Computed values

We ran HSE06 on an aluminum–oxygen divacancy in theta-alumina (charge +2, spin 3/2, on the Al site with 4 O at a mean 1.77 Å and the O site with 3 Al at a mean 1.83 Å, about Cs symmetry) (remark: the ground state is unsure) and found that its spin population summed over all Al atoms is -0.06 electrons and its spin population summed over all O atoms is 3.06 electrons.
When carbon substituting for nitrogen in wurtzite aluminum nitride (charge 0, spin 1/2, about Cs symmetry) is calculated with PBEsol on HSE06 geometries, the spin population summed over all Al atoms is 0.14 electrons, the spin population summed over all C atoms is 0.53 electrons and the spin population summed over all N atoms is 0.33 electrons.